We ran DFT-PBE on Cd1 I4 Rb2 (space group I4/mmm) and found that its E_form is -1.25 eV/atom.
When Hg1 Mg5 S4 Se2 (space group Cm) is calculated with DFT-r2SCAN, the E_form is -1.37 eV/atom.
We ran MACE-MPA-0+D3(BJ) (machine-learned potential) on SnSi2O6 (space group C222) and found that its E_form is -2.47 eV/atom.
When Mg3P2 (Ia-3) is measured, the formation enthalpy is -464.6 kJ/mol (298 K, relative to white phosphorus). We ran DFT-PBEsol on trimagnesium diphosphide (Mg₃P₂) (space group P-3m1) and found that its E_form is -0.65 eV/atom.
We ran RPBE on Ge1 O8 Si1 Sn2 (space group Pm) (remark: doubtful: it includes the strain energy of another functional's geometry) and found that its E_form is -1.56 eV/atom.
We ran rSCAN on Cd1 Cs2 O6 Se2 (space group R-3m) (remark: doubtful: it includes the strain energy of another functional's geometry) and found that its E_form is -1.38 eV/atom.
We ran DFT-PBEsol on TiGeSi (space group F222) (remark: doubtful: it includes the strain energy of another functional's geometry) and found that its E_form is -0.57 eV/atom.
When Bi1 Nb1 Te4 (space group Imma) is calculated with AM05 (remark: doubtful: it includes the strain energy of another functional's geometry), the E_form is -0.20 eV/atom.
We ran r²SCAN+rVV10 on an atomically thin sheet of S2 Se4 Sn3 (space group Cm) (layer number N = 1) (remark: doubtful: it includes the strain energy of another functional's geometry) and found that its E_form is -0.41 eV/atom.
When Ge1 S1 Se1 Sn1 (space group Amm2) is calculated with RPBE (remark: doubtful: it includes the strain energy of another functional's geometry), the E_form is -0.17 eV/atom.
We ran DFT (LDA) on Cs3KPb2O6 (space group Pm) (remark: doubtful: it includes the strain energy of another functional's geometry) and found that its E_form is -1.52 eV/atom.
We ran DFT-PBE on Ge4 Nb1 Ti1 (space group F222) and found that its E_form is -0.39 eV/atom.
We ran DFT (LDA) on Br3 P1 Sc2 (space group P4/mmm) and found that its E_form is -1.61 eV/atom.
When PdAs2 (space group Pa-3) is calculated with PET-MAD-S 1.6 (machine-learned potential), the E_form is -0.34 eV/atom.
When Ni1 Pt1 V1 (space group Imm2) is calculated with DFT-r2SCAN (remark: doubtful: it includes the strain energy of another functional's geometry), the E_form is -0.45 eV/atom.
We ran DFT-PBE on cubic perovskite potassium trifluoromagnesate (space group Pm-3m) and found that its E_form is -3.27 eV/atom.
When Ge2 Si1 Sn1 (space group Pm) is calculated with r²SCAN+SOC (remark: doubtful: it includes the strain energy of another functional's geometry), the E_form is 0.07 eV/atom.
When Rh1 Ru2 (space group C2/c) is calculated with DFT (LDA), the E_form is 0.00 eV/atom.
When In3 Sn1 (space group Cm) is calculated with PET-OMat-S (machine-learned potential), the E_form is 0.05 eV/atom.
When Li1 Na1 S4 Y2 (space group C2/m) is calculated with rev-vdW-DF2 (remark: doubtful: it includes the strain energy of another functional's geometry), the E_form is -2.02 eV/atom.
We ran r²SCAN+D3(BJ) on an atomically thin sheet of S1 Sn1 Te1 (space group P3m1) (layer number N = 1) (remark: doubtful: it includes the strain energy of another functional's geometry) and found that its E_form is -0.19 eV/atom.
We ran MACE-MPA-0 (machine-learned potential) on Mo3 W2 (space group C2/m) and found that its E_form is 0.00 eV/atom.
When Cu3 S3 Se1 Ta1 (space group R3m) is calculated with DFT (LDA) (remark: doubtful: it includes the strain energy of another functional's geometry), the E_form is -0.64 eV/atom.
When Ta2O5 (phase not stated) is measured, the formation enthalpy is -489 kcal/mol (298 K). When ditantalum pentoxide (Ta₂O₅) (space group Cm) is calculated with DFT-PBE (remark: doubtful: it includes the strain energy of another functional's geometry), the E_form is -2.88 eV/atom.